orthorhombic BrCl (Cmcm)
functional: r²SCAN+rVV10
mean phonon frequency ⟨ω⟩ for Br atoms: 105 cm⁻¹
mean phonon frequency ⟨ω⟩ for Cl atoms: 169 cm⁻¹

PtS (P42/mmc)
functional: DFT (r2SCAN)
mean phonon frequency ⟨ω⟩ for Pt atoms: 128 cm⁻¹
mean phonon frequency ⟨ω⟩ for S atoms: 368 cm⁻¹

orthorhombic Nb4V2Si5 (Ibam)
functional: DFT (r2SCAN)
mean phonon frequency ⟨ω⟩ for Nb atoms: 186 cm⁻¹
mean phonon frequency ⟨ω⟩ for V atoms: 258 cm⁻¹
mean phonon frequency ⟨ω⟩ for Si atoms: 326 cm⁻¹

luzonite Ga3AlAs4 (P-43m)
functional: DFT (r2SCAN)
mean phonon frequency ⟨ω⟩ for Ga atoms: 175 cm⁻¹
mean phonon frequency ⟨ω⟩ for Al atoms: 307 cm⁻¹
mean phonon frequency ⟨ω⟩ for As atoms: 184 cm⁻¹